We ran r2SCAN on scandium zirconium fluoride (ScZrF$_{6}$) in Fm$\bar{3}$m and found that its V/N is 17.6 Å3/atom.
We ran r2SCAN on BeSiAsP in I2$_{1}$2$_{1}$2$_{1}$ and found that its average volume of beryllium atoms by Bader partitioning is 2.5 Å³, its average volume of silicon atoms by Bader partitioning is 10.5 Å³, its average volume of arsenic atoms by Bader partitioning is 29.3 Å³ and its average volume of phosphorus atoms by Bader partitioning is 28.9 Å³.